Relaxed structures from a DFT study of these cases:
- an O vacancy with added H near the interface of amorphous HfO2 on amorphous SiO2 (model 2)
- an O vacancy near the interface of amorphous HfO2 on amorphous SiO2 (model 2)

They can include metastable forms and reference structures, such as a clean host or a free molecule. Learned potentials proposed many of the starting structures, and made any amorphous part.

A periodic cell (HHf40O149Si35, charge +1), relaxed in r2SCAN:
225
Lattice="11 0 0 0 11 0 0 0 24.807" pbc="T T T"
O 3.108 1.66 0.049
Hf 7.709 1.74 0.326
O 4.954 9.369 0.438
O 7.247 8.037 0.464
O 2.425 9.869 0.48
Hf 1.394 0.695 0.683
O 0.752 7.643 0.703
O 8.71 3.313 1.047
Hf 6.655 4.516 1.052
O 5.324 6.142 1.132
Hf 8.646 9.231 1.289
O 4.574 3.809 1.468
Hf 10.538 4.159 1.491
O 8.247 0.176 1.714
Hf 4.518 1.826 1.653
O 0.28 2.169 1.656
Hf 3.374 5.504 1.663
Hf 5.401 8.01 1.81
O 3.379 7.708 1.985
O 6.535 2.17 2.051
O 1.563 4.442 2.179
Hf 1.548 8.654 2.164
O 0.648 10.615 2.249
O 9.901 8.463 2.525
O 2.74 1.21 2.622
O 7.407 5.23 2.664
O 6.836 9.171 2.829
O 5.093 0.238 2.896
O 10.252 5.43 3.025
Hf 7.061 0.341 3.334
Hf 0.675 1.337 3.547
O 1.169 7.185 3.586
O 3.265 5.578 3.726
O 5.446 7.124 3.905
Hf 1.257 5.109 4.05
Hf 10.141 7.25 4.053
O 2.295 9.6 4.182
Hf 3.62 0.153 4.32
O 0.001 3.14 4.385
Hf 7.197 5.458 4.554
O 7.571 1.716 4.705
O 10.228 0.698 4.81
O 8.271 7.228 4.863
Hf 6.528 8.536 4.936
O 7.936 10.088 4.871
O 4.468 1.866 5.048
O 5.513 4.381 5.007
O 1.983 1.291 5.077
O 5.011 9.915 5.212
O 10.759 8.819 5.287
Hf 4.277 5.982 5.448
O 8.109 4.002 5.452
O 10.988 5.923 5.53
Hf 9.45 2.513 5.666
O 2.355 4.504 5.751
Hf 6.198 2.64 5.951
Hf 1.698 8.932 5.981
Hf 9.479 10.283 6.128
Hf 2.921 2.695 6.229
O 6.285 6.599 6.151
O 3.1 7.472 6.239
O 2.891 10.431 6.856
O 6.022 0.856 7.032
O 6.484 8.878 6.962
O 8.91 0.992 7.12
O 4.564 3.097 7.246
O 10.067 3.701 7.244
Hf 0.175 5.456 7.419
O 0.359 10.083 7.426
Hf 4.967 10.115 7.394
O 9.001 8.848 7.585
O 4.412 5.64 7.661
Hf 7.558 7.271 7.694
O 7.155 3.174 7.785
O 1.054 7.449 7.763
O 1.93 2.154 7.866
O 9.452 6.324 8.032
O 1.91 4.98 8.426
Hf 3.016 6.796 8.413
Hf 1.66 0.222 8.588
Hf 7.268 1.166 8.708
O 4.005 8.631 8.68
Hf 5.324 4.066 8.833
O 7.102 5.464 8.781
Hf 10.604 8.548 8.785
Hf 8.79 4.202 8.888
O 6.071 10.47 9.052
O 3.41 0.25 9.51
O 7.05 7.978 9.476
O 10.782 4.517 9.564
O 0.488 1.495 9.748
O 8.812 2.357 9.669
Hf 1.634 3.317 9.669
O 5.862 2.231 9.752
O 3.604 3.297 9.875
O 1.484 9.434 9.863
O 10.13 9.979 10.216
O 7.932 0.121 10.448
O 5.24 5.391 10.402
O 10.695 7.382 10.446
O 2.912 6.982 10.459
Hf 3.43 9.101 10.581
Hf 9.804 0.934 10.839
O 8.694 5.389 10.793
Hf 6.97 6.436 10.803
Hf 6.551 9.59 10.792
Hf 4.366 1.504 10.95
H 1.474 4.6 11.246
Hf 10.646 5.442 11.394
O 5.111 7.951 11.362
O 4.765 10.435 11.367
O 2.466 1.904 11.738
O 7.834 8.11 11.81
Hf 0.202 8.983 11.758
O 10.034 3.426 11.928
Hf 4.169 6.138 11.99
O 0.321 0.375 12.221
O 5.821 1.499 12.37
O 2.143 9.126 12.512
O 8.555 1.478 12.671
O 7.466 3.801 12.839
O 4.661 4.241 12.794
O 6.245 6.098 12.759
O 0.285 7.084 12.78
Si 1.537 1.248 12.9
O 7.188 10.215 12.88
Si 8.892 3.083 13.004
O 9.736 9.383 13.041
Si 7.054 0.851 13.106
Si 8.222 8.911 13.16
Si 6.118 4.571 13.378
O 2.757 6.332 13.394
O 0.478 4.893 13.664
O 2.453 0.288 13.844
O 0.958 2.338 13.938
Si 1.248 6.34 13.888
Si 2.364 9.7 14.056
O 9.556 3.291 14.472
O 7.845 8.144 14.507
Si 0.165 3.562 14.58
O 3.725 9.082 14.633
O 6.994 1.11 14.683
O 6.247 4.519 14.98
O 1.135 9.347 15.078
O 1.107 6.821 15.427
O 8.424 5.869 15.743
O 5.917 9.962 15.773
Si 6.102 0.549 15.901
Si 8.457 7.505 15.871
O 4.618 1.212 15.958
O 9.925 8.123 16.014
Si 4.594 9.051 15.989
O 0.635 3.922 16.069
Si 0.531 8.196 16.086
Si 7.237 4.835 16.215
O 5.074 7.545 16.271
O 7.731 3.457 16.89
O 2.623 2.542 16.976
O 7.527 7.888 17.143
O 6.893 0.966 17.241
O 3.736 9.579 17.248
Si 4.066 1.932 17.315
Si 1.328 3.387 17.427
O 6.369 5.558 17.367
Si 6.109 7.131 17.455
O 0.885 8.388 17.652
Si 6.819 2.487 17.818
O 5.25 2.949 17.775
O 0.162 2.574 18.228
O 3.893 0.868 18.52
O 1.881 4.525 18.455
Si 3.575 10.305 18.693
O 5.479 7.475 18.866
Si 0.809 9.126 19.117
O 2.079 10.099 19.207
O 7.386 2.425 19.303
O 10.531 10.113 19.263
O 9.589 4.32 19.542
Si 10.576 3.021 19.68
O 4.563 9.707 19.812
Si 2.039 4.412 20.08
O 8.124 10.938 20.137
Si 5.171 8.278 20.219
Si 8.123 1.523 20.41
O 9.713 1.883 20.412
O 0.798 8.12 20.39
O 9.011 8.482 20.435
Si 9.433 10.025 20.449
O 3.49 3.859 20.53
O 7.823 6.211 20.476
O 0.871 3.393 20.588
Si 9.044 5.189 20.802
O 1.829 5.839 20.753
O 6.523 8.517 21.041
O 4.209 7.373 21.14
Si 7.877 7.67 21.202
O 10.267 6.096 21.282
Si 0.697 6.816 21.351
O 5.928 4.12 21.638
O 7.359 1.9 21.781
Si 4.344 3.959 21.9
O 10.003 10.374 21.919
O 8.532 4.217 21.996
Si 7.183 3.408 22.37
O 4.176 2.495 22.645
O 3.894 5.306 22.709
Si 4.277 6.905 22.693
O 8.212 7.549 22.788
O 0.938 7.047 22.928
O 3.861 10.75 23.224
O 5.764 6.998 23.293
O 3.444 8.073 23.49
Si 9.977 10.801 23.471
Si 4.213 1.268 23.683
O 8.828 0.89 23.804
O 0.398 0.466 23.861
O 6.882 3.245 23.961
Si 7.226 7.031 23.96
Si 3.675 9.474 24.281
Si 0.979 6.443 24.447
O 9.66 9.567 24.485
O 7.642 5.626 24.566
O 5.515 1.206 24.694
O 10.886 5.256 24.731
O 2.43 5.81 24.795

A periodic cell (HHf40O149Si35, charge +2, net moment 1 μB), relaxed in r2SCAN:
225
Lattice="11 0 0 0 11 0 0 0 24.807" pbc="T T T"
Hf 7.729 1.789 0.256
O 2.433 9.901 0.43
O 7.245 8.092 0.467
O 4.968 9.434 0.453
Hf 1.435 0.751 0.657
O 0.763 7.654 0.688
O 8.736 3.346 1.021
Hf 6.7 4.531 1.098
O 5.383 6.187 1.185
Hf 8.662 9.308 1.209
O 4.598 3.843 1.418
Hf 10.553 4.207 1.424
Hf 4.556 1.865 1.592
O 0.308 2.227 1.646
Hf 3.422 5.55 1.586
O 8.268 0.237 1.675
Hf 5.428 8.076 1.825
O 3.395 7.763 1.929
O 6.568 2.237 2.001
O 1.588 4.499 2.124
Hf 1.579 8.706 2.105
O 0.683 10.675 2.231
O 9.918 8.556 2.45
O 2.779 1.265 2.567
O 7.407 5.202 2.752
O 5.147 0.317 2.888
O 10.282 5.502 2.947
O 6.839 9.261 2.861
Hf 7.112 0.416 3.309
Hf 0.686 1.389 3.52
O 3.3 5.682 3.625
O 1.175 7.282 3.599
O 5.411 7.248 3.929
Hf 1.289 5.186 3.962
Hf 10.117 7.333 3.952
O 2.327 9.638 4.129
Hf 3.642 0.19 4.259
O 0.071 3.202 4.428
Hf 7.268 5.531 4.626
O 7.596 1.847 4.689
O 10.226 0.779 4.807
O 8.27 7.337 4.801
O 7.89 10.202 4.927
O 2.025 1.292 5.023
O 4.492 1.911 5.038
Hf 6.485 8.649 4.994
O 5.575 4.448 5.084
O 10.708 8.897 5.246
Hf 4.28 6.04 5.347
O 4.956 10.007 5.283
O 10.951 5.977 5.428
O 8.275 4.143 5.527
O 2.477 4.542 5.577
Hf 9.516 2.596 5.712
Hf 6.191 2.633 5.937
Hf 1.656 8.944 5.883
Hf 9.475 10.374 6.137
Hf 2.925 2.743 6.152
O 6.296 6.715 6.158
O 3.026 7.458 6.189
O 2.789 10.348 6.88
O 6.04 0.916 7.073
O 8.91 1.099 7.135
O 6.374 8.989 7.059
O 4.509 3.128 7.276
Hf 0.055 5.649 7.293
O 10.183 3.755 7.409
O 0.292 10.121 7.461
Hf 4.846 10.249 7.52
O 4.395 5.699 7.627
O 8.958 8.908 7.565
O 1.778 2.131 7.68
O 0.973 7.534 7.747
O 7.167 3.293 7.774
Hf 7.481 7.412 7.753
O 1.785 5.011 8.125
O 9.379 6.396 8.086
Hf 2.96 6.837 8.295
Hf 1.686 0.139 8.618
Hf 5.443 4.212 8.681
Hf 7.238 1.282 8.758
O 7.046 5.573 8.803
O 3.926 8.597 8.78
Hf 10.52 8.599 8.798
Hf 8.758 4.322 8.944
O 3.577 0.529 9.05
Hf 1.292 3.342 9.214
O 5.983 10.656 9.193
O 7.092 8.094 9.53
O 0.474 1.505 9.718
O 5.71 2.418 9.69
O 8.787 2.463 9.697
O 10.782 4.643 9.753
O 1.622 9.5 9.967
O 10.198 10.021 10.221
O 2.978 3.6 10.252
O 8.01 0.138 10.362
O 5.166 5.243 10.424
O 2.858 6.676 10.375
O 10.652 7.436 10.486
Hf 9.804 0.971 10.841
Hf 4.397 1.238 10.804
O 8.566 5.413 10.827
Hf 3.42 8.659 10.813
Hf 6.516 9.607 10.825
Hf 6.739 6.495 10.936
O 5.251 7.916 11.267
O 4.542 10.269 11.271
H 1.408 4.299 11.496
Hf 10.386 5.533 11.517
Hf 3.562 4.996 11.61
O 2.728 1.503 11.825
O 7.874 8.052 11.841
Hf 0.189 9.029 11.797
O 9.949 3.411 11.972
O 5.979 1.218 12.071
O 0.355 0.36 12.221
O 2.12 8.993 12.621
O 8.624 1.331 12.7
O 4.749 3.903 12.772
O 6.424 5.885 12.794
O 0.225 7.091 12.825
Si 1.625 1.129 12.933
O 7.183 10.116 12.895
Si 7.093 0.752 13.069
Si 8.921 2.928 13.113
O 7.456 3.542 13.084
O 2.583 5.884 13.135
O 9.731 9.403 13.07
Si 8.244 8.842 13.188
Si 6.129 4.447 13.437
O 1.165 2.46 13.74
O 0.22 4.901 13.703
Si 1.193 6.241 13.848
O 2.328 0.176 14.037
Si 2.313 9.584 14.174
O 9.678 2.986 14.541
O 7.895 8.091 14.542
O 6.859 1.091 14.604
Si 0.225 3.477 14.552
O 3.674 8.94 14.709
O 6.049 4.46 15.044
O 1.063 9.243 15.156
O 1.306 6.744 15.374
O 8.312 5.727 15.662
O 5.904 9.886 15.703
Si 6.048 0.476 15.86
Si 8.467 7.342 15.863
O 4.561 1.115 15.963
O 0.753 3.876 16.003
O 9.994 7.781 16
Si 4.617 8.951 16.019
Si 0.572 8.019 16.116
Si 7.124 4.742 16.219
O 5.133 7.463 16.313
O 7.687 3.359 16.818
O 2.605 2.442 17.031
O 6.876 0.878 17.182
O 7.598 7.767 17.161
Si 4.056 1.847 17.333
O 3.801 9.497 17.293
Si 1.349 3.363 17.419
O 6.374 5.476 17.445
Si 6.162 7.061 17.507
O 5.244 2.874 17.748
O 0.894 8.247 17.677
Si 6.806 2.394 17.776
O 0.123 2.615 18.185
O 1.904 4.521 18.418
O 3.94 0.799 18.553
Si 3.587 10.245 18.718
O 5.564 7.485 18.906
Si 0.806 9.085 19.089
O 2.06 10.078 19.139
O 10.518 10.065 19.202
O 7.385 2.365 19.254
O 9.57 4.347 19.526
Si 10.56 3.05 19.651
O 4.518 9.649 19.883
Si 2.048 4.42 20.047
O 8.144 10.931 20.149
Si 5.201 8.252 20.263
Si 8.13 1.519 20.396
O 9.713 1.904 20.386
O 0.808 8.133 20.393
Si 9.466 10.03 20.434
O 0.868 3.411 20.545
O 3.494 3.861 20.499
O 7.833 6.242 20.5
O 9.037 8.493 20.495
O 1.844 5.847 20.722
Si 9.053 5.213 20.799
O 6.533 8.535 21.109
O 4.264 7.299 21.156
Si 7.893 7.688 21.248
O 10.291 6.093 21.288
Si 0.716 6.822 21.333
O 5.941 4.14 21.584
O 7.363 1.925 21.759
Si 4.361 3.953 21.859
O 10.088 10.434 21.872
O 8.545 4.239 21.992
Si 7.188 3.437 22.337
O 4.221 2.475 22.58
O 3.906 5.267 22.716
Si 4.316 6.861 22.714
O 8.236 7.546 22.831
O 0.973 7.096 22.9
O 3.906 10.746 23.189
O 5.801 6.905 23.334
Si 10.03 10.861 23.419
O 3.519 8.071 23.493
Si 4.259 1.267 23.63
O 0.432 0.543 23.84
O 8.862 0.932 23.756
O 6.894 3.309 23.935
Si 7.258 7.025 24.003
Si 3.71 9.489 24.261
Si 1.002 6.478 24.405
O 9.706 9.62 24.43
O 5.562 1.225 24.646
O 10.919 5.278 24.661
O 7.735 5.67 24.677
O 2.459 5.855 24.741
O 3.156 1.676 24.802

A periodic cell (HHf40O149Si35, charge +2, net moment 1 μB), relaxed in r2SCAN:
225
Lattice="11 0 0 0 11 0 0 0 24.807" pbc="T T T"
O 3.147 1.681 0.006
Hf 7.721 1.792 0.271
O 2.425 9.905 0.44
O 7.242 8.095 0.476
O 4.961 9.434 0.456
Hf 1.426 0.754 0.665
O 0.752 7.66 0.706
O 8.726 3.351 1.033
Hf 6.69 4.538 1.1
O 5.371 6.192 1.185
Hf 8.655 9.31 1.227
O 4.589 3.849 1.427
Hf 10.543 4.211 1.44
Hf 4.546 1.871 1.603
Hf 3.412 5.555 1.596
O 8.26 0.241 1.687
O 0.299 2.231 1.653
Hf 5.421 8.079 1.829
O 3.388 7.769 1.941
O 6.558 2.24 2.014
O 1.579 4.504 2.137
Hf 1.573 8.712 2.12
O 0.676 10.68 2.24
O 9.908 8.56 2.47
O 2.769 1.271 2.577
O 7.403 5.222 2.748
O 5.135 0.315 2.89
O 6.834 9.261 2.866
O 10.274 5.506 2.964
Hf 7.099 0.416 3.318
Hf 0.679 1.395 3.527
O 3.29 5.686 3.636
O 1.168 7.285 3.611
O 5.41 7.246 3.931
Hf 1.281 5.191 3.975
Hf 10.111 7.335 3.97
O 2.318 9.643 4.141
Hf 3.634 0.195 4.267
O 0.059 3.208 4.431
Hf 7.25 5.537 4.622
O 7.592 1.84 4.694
O 10.219 0.783 4.812
O 8.264 7.336 4.825
O 7.885 10.2 4.933
O 2.018 1.3 5.032
O 4.489 1.915 5.041
Hf 6.477 8.65 5.001
O 5.559 4.45 5.078
O 10.704 8.902 5.259
O 4.952 10.011 5.285
Hf 4.272 6.043 5.359
O 10.95 5.984 5.448
O 8.239 4.133 5.519
O 2.467 4.548 5.594
Hf 9.502 2.601 5.71
Hf 6.191 2.645 5.94
Hf 1.651 8.95 5.899
Hf 9.469 10.379 6.142
Hf 2.923 2.748 6.159
O 6.28 6.715 6.16
O 3.027 7.466 6.203
O 2.785 10.359 6.887
O 6.038 0.92 7.071
O 8.909 1.104 7.139
O 6.362 8.985 7.063
O 4.512 3.132 7.277
Hf 0.058 5.648 7.313
O 10.15 3.779 7.395
O 0.289 10.119 7.474
Hf 4.845 10.258 7.52
O 4.391 5.702 7.641
O 8.945 8.919 7.568
O 1.776 2.148 7.692
O 7.164 3.289 7.78
Hf 7.477 7.409 7.753
O 0.976 7.542 7.76
O 9.398 6.427 8.113
O 1.786 5.021 8.152
Hf 2.964 6.847 8.307
Hf 1.68 0.143 8.631
Hf 5.437 4.205 8.694
Hf 7.241 1.279 8.757
O 7.05 5.571 8.785
O 3.923 8.61 8.79
Hf 10.504 8.59 8.797
Hf 8.762 4.314 8.947
O 3.571 0.545 9.058
O 5.987 10.654 9.184
Hf 1.348 3.345 9.251
O 7.094 8.099 9.531
O 0.485 1.516 9.731
O 5.729 2.413 9.698
O 8.79 2.462 9.704
O 10.798 4.614 9.781
O 1.632 9.517 9.992
O 3.083 3.581 10.2
O 10.204 10.026 10.22
O 8.009 0.139 10.367
O 5.2 5.256 10.436
O 2.889 6.682 10.394
O 10.665 7.441 10.5
Hf 9.806 0.976 10.846
Hf 4.382 1.274 10.806
O 8.559 5.41 10.812
Hf 3.427 8.679 10.822
Hf 6.515 9.62 10.822
Hf 6.755 6.513 10.942
O 5.261 7.936 11.281
O 4.535 10.295 11.267
Hf 10.372 5.534 11.524
Hf 3.581 4.974 11.564
O 2.714 1.568 11.84
O 7.892 8.072 11.839
Hf 0.188 9.037 11.799
H 1.465 4.906 11.864
O 9.95 3.425 12.004
O 5.954 1.241 12.086
O 0.353 0.389 12.23
O 2.115 8.986 12.64
O 8.606 1.34 12.69
O 4.754 3.952 12.791
O 6.459 5.913 12.809
Si 1.615 1.167 12.946
O 0.177 7.103 12.861
O 7.171 10.128 12.897
Si 7.077 0.766 13.07
Si 8.912 2.926 13.127
O 7.453 3.556 13.095
O 2.463 5.769 13.128
O 9.732 9.442 13.068
Si 8.249 8.867 13.187
Si 6.145 4.48 13.451
O 1.149 2.489 13.77
O 0.104 4.922 13.807
Si 1.097 6.232 13.893
O 2.327 0.194 14.029
Si 2.31 9.602 14.181
O 7.911 8.115 14.544
O 6.857 1.105 14.608
O 9.649 2.937 14.569
Si 0.182 3.467 14.601
O 3.673 8.962 14.72
O 6.056 4.487 15.058
O 1.068 9.269 15.177
O 1.325 6.77 15.389
O 8.319 5.747 15.674
O 5.903 9.906 15.717
Si 6.051 0.496 15.869
Si 8.474 7.363 15.867
O 4.564 1.135 15.98
O 10.005 7.79 16.009
Si 4.615 8.973 16.031
O 0.716 3.859 16.051
Si 0.579 8.045 16.136
Si 7.131 4.764 16.234
O 5.133 7.483 16.319
O 7.693 3.382 16.836
O 2.612 2.464 17.052
O 6.885 0.898 17.187
O 7.601 7.792 17.161
O 3.8 9.515 17.307
Si 4.062 1.865 17.352
Si 1.341 3.356 17.457
O 6.38 5.5 17.457
Si 6.166 7.085 17.512
O 0.898 8.265 17.697
Si 6.816 2.41 17.79
O 5.252 2.889 17.767
O 0.136 2.59 18.236
O 1.884 4.526 18.449
O 3.942 0.815 18.569
Si 3.589 10.261 18.734
O 5.567 7.509 18.91
Si 0.808 9.101 19.111
O 2.062 10.093 19.159
O 10.519 10.079 19.221
O 7.398 2.373 19.266
O 9.574 4.342 19.547
Si 10.563 3.044 19.691
O 4.52 9.666 19.898
Si 2.039 4.428 20.077
O 8.139 10.936 20.161
Si 5.202 8.265 20.272
Si 8.127 1.523 20.415
O 9.71 1.904 20.429
O 0.808 8.144 20.412
Si 9.459 10.034 20.446
O 3.49 3.872 20.516
O 7.829 6.243 20.509
O 9.032 8.495 20.492
O 0.865 3.419 20.588
O 1.839 5.858 20.75
Si 9.05 5.215 20.813
O 6.534 8.542 21.118
O 4.264 7.308 21.16
O 10.284 6.104 21.296
Si 7.891 7.691 21.253
Si 0.708 6.833 21.352
O 5.937 4.149 21.599
O 7.349 1.929 21.771
Si 4.358 3.963 21.875
O 10.074 10.426 21.89
O 8.541 4.242 22.006
Si 7.182 3.443 22.351
O 4.216 2.486 22.595
O 3.905 5.279 22.73
Si 4.312 6.873 22.72
O 8.236 7.553 22.836
O 0.955 7.108 22.919
O 3.897 10.754 23.198
O 5.797 6.927 23.339
Si 10.019 10.862 23.434
O 3.506 8.079 23.496
Si 4.251 1.273 23.642
O 0.422 0.547 23.848
O 8.851 0.934 23.768
O 6.885 3.312 23.948
Si 7.254 7.035 24.007
Si 3.701 9.495 24.268
Si 0.989 6.485 24.422
O 9.699 9.625 24.449
O 5.553 1.23 24.659
O 10.906 5.285 24.678
O 7.722 5.674 24.674
O 2.446 5.861 24.753

A periodic cell (HHf40O149Si35, charge +2, net moment 1 μB), relaxed in r2SCAN:
225
Lattice="11 0 0 0 11 0 0 0 24.807" pbc="T T T"
O 3.13 1.687 0.02
Hf 7.707 1.787 0.285
O 2.411 9.908 0.448
O 7.24 8.092 0.493
O 4.947 9.423 0.451
Hf 1.408 0.758 0.668
O 0.744 7.661 0.718
O 8.708 3.353 1.043
Hf 6.668 4.54 1.094
O 5.349 6.197 1.189
Hf 8.656 9.311 1.234
O 4.57 3.855 1.44
Hf 10.527 4.216 1.454
Hf 4.525 1.876 1.62
Hf 3.391 5.562 1.612
O 8.239 0.234 1.7
O 0.287 2.237 1.65
Hf 5.404 8.084 1.836
O 6.538 2.236 2.025
O 3.373 7.777 1.963
Hf 1.551 8.721 2.132
O 1.56 4.513 2.152
O 0.656 10.688 2.241
O 9.907 8.568 2.486
O 2.745 1.285 2.601
O 7.387 5.239 2.73
O 5.101 0.32 2.911
O 6.798 9.264 2.887
O 10.259 5.526 2.97
Hf 7.068 0.409 3.329
Hf 0.666 1.407 3.529
O 1.155 7.302 3.637
O 3.264 5.696 3.657
Hf 1.255 5.209 3.99
O 5.407 7.231 3.953
Hf 10.091 7.338 3.991
O 2.294 9.676 4.152
Hf 3.617 0.225 4.305
O 10.995 3.216 4.394
Hf 7.194 5.571 4.599
O 7.556 1.815 4.711
O 10.201 0.781 4.806
O 8.234 7.347 4.802
O 7.869 10.191 4.945
Hf 6.457 8.657 5.029
O 1.988 1.344 5.057
O 4.471 1.937 5.066
O 5.505 4.476 5.065
O 10.689 8.902 5.278
O 4.941 10.029 5.312
Hf 4.244 6.061 5.38
O 8.115 4.105 5.478
O 10.921 5.984 5.471
O 2.417 4.57 5.624
Hf 9.441 2.61 5.663
Hf 1.642 8.972 5.9
Hf 6.182 2.712 5.956
Hf 9.456 10.384 6.134
Hf 2.912 2.776 6.188
O 6.272 6.737 6.192
O 3.023 7.505 6.219
O 2.792 10.399 6.883
O 6.035 0.942 7.092
O 8.89 1.105 7.139
O 6.348 9.008 7.097
O 4.518 3.157 7.283
O 10.025 3.797 7.3
Hf 0.033 5.592 7.338
O 0.295 10.143 7.459
O 8.929 8.94 7.587
Hf 4.854 10.293 7.55
O 4.378 5.721 7.654
O 0.957 7.529 7.748
O 1.807 2.192 7.756
O 7.145 3.302 7.791
Hf 7.447 7.425 7.804
O 9.371 6.444 8.095
O 1.797 5.024 8.186
Hf 2.951 6.859 8.317
Hf 1.677 0.204 8.591
Hf 7.292 1.277 8.711
Hf 5.34 4.196 8.794
O 3.881 8.645 8.824
Hf 10.52 8.577 8.755
Hf 8.717 4.32 8.933
O 7.018 5.574 8.862
O 3.582 0.545 9.057
O 6.037 10.699 9.25
Hf 1.486 3.414 9.387
O 10.753 4.609 9.624
O 7.042 8.126 9.569
O 5.823 2.404 9.711
O 8.772 2.458 9.707
O 0.543 1.582 9.763
O 3.419 3.536 9.983
O 1.506 9.53 9.973
O 10.202 10.124 10.189
O 8.226 0.016 10.357
O 2.849 6.685 10.387
O 5.156 5.357 10.497
O 10.628 7.46 10.466
Hf 4.417 1.312 10.748
Hf 9.902 1.132 10.893
O 8.633 5.394 10.858
Hf 3.428 8.648 10.85
Hf 6.46 9.643 10.924
Hf 6.792 6.501 10.963
H 1.484 4.464 11.265
O 5.256 7.982 11.341
O 4.447 10.323 11.271
Hf 10.519 5.48 11.431
Hf 3.519 4.933 11.594
O 2.741 1.706 11.812
O 7.881 8.082 11.848
Hf 0.212 9.001 11.793
O 6.153 1.013 11.858
O 10.012 3.267 11.935
O 0.42 0.4 12.223
O 2.119 8.991 12.621
O 4.795 3.87 12.729
O 0.326 7.061 12.743
O 8.67 1.299 12.769
O 6.492 5.883 12.819
Si 1.685 1.188 12.927
O 7.478 3.511 12.999
O 7.23 10.094 12.987
Si 7.133 0.729 13.059
Si 8.948 2.917 13.107
O 9.778 9.368 13.08
O 2.7 5.896 13.169
Si 8.284 8.819 13.212
Si 6.166 4.431 13.404
O 0.298 4.894 13.654
O 1.18 2.431 13.838
Si 1.278 6.236 13.809
O 2.441 0.189 13.956
Si 2.337 9.607 14.16
O 6.703 1.175 14.518
O 9.683 3.071 14.534
Si 0.25 3.512 14.565
O 7.929 8.057 14.553
O 3.676 8.929 14.703
O 6.115 4.411 15.015
O 1.085 9.299 15.153
O 1.325 6.785 15.326
O 8.358 5.715 15.688
O 5.892 9.919 15.654
Si 5.991 0.511 15.815
Si 8.503 7.33 15.883
O 4.502 1.122 15.974
O 0.745 3.941 16.021
O 10.022 7.8 16.005
Si 4.626 8.966 16.006
Si 0.601 8.048 16.095
Si 7.154 4.735 16.212
O 5.159 7.487 16.306
O 7.711 3.365 16.843
O 6.869 0.898 17.107
O 2.595 2.494 17.052
O 7.622 7.758 17.173
Si 4.034 1.869 17.348
O 3.819 9.52 17.283
Si 1.335 3.411 17.435
O 6.367 5.476 17.41
Si 6.175 7.062 17.501
O 5.245 2.876 17.738
O 0.923 8.259 17.662
Si 6.805 2.389 17.761
O 0.111 2.643 18.183
O 1.882 4.557 18.452
O 3.914 0.817 18.563
Si 3.597 10.252 18.715
O 5.571 7.47 18.903
Si 0.82 9.07 19.09
O 7.364 2.316 19.243
O 2.079 10.056 19.156
O 10.533 10.053 19.217
O 9.548 4.344 19.54
Si 10.545 3.051 19.654
O 4.551 9.661 19.862
Si 2.033 4.421 20.079
O 8.149 10.909 20.15
Si 5.211 8.255 20.254
Si 8.123 1.497 20.393
O 9.703 1.893 20.374
O 0.811 8.106 20.387
Si 9.475 10.017 20.444
O 3.483 3.86 20.52
O 7.822 6.236 20.526
O 9.051 8.477 20.508
O 0.851 3.405 20.555
Si 9.041 5.205 20.82
O 1.839 5.832 20.791
O 6.542 8.538 21.1
O 4.26 7.321 21.154
O 10.28 6.084 21.304
Si 7.895 7.688 21.26
Si 0.701 6.819 21.36
O 5.935 4.13 21.595
O 7.358 1.913 21.754
Si 4.354 3.962 21.878
O 10.075 10.429 21.89
O 8.539 4.224 22.009
Si 7.18 3.42 22.345
O 4.204 2.492 22.612
O 3.914 5.287 22.727
Si 4.301 6.887 22.714
O 8.228 7.562 22.847
O 0.933 7.113 22.927
O 3.878 10.761 23.207
O 5.781 6.964 23.342
Si 10.007 10.861 23.437
O 3.48 8.085 23.488
Si 4.236 1.278 23.657
O 8.831 0.922 23.778
O 0.407 0.554 23.851
O 6.88 3.291 23.942
Si 7.238 7.046 24.012
Si 3.681 9.495 24.269
Si 0.976 6.488 24.43
O 9.698 9.621 24.455
O 5.534 1.229 24.677
O 10.893 5.289 24.692
O 7.688 5.668 24.656
O 2.435 5.863 24.76
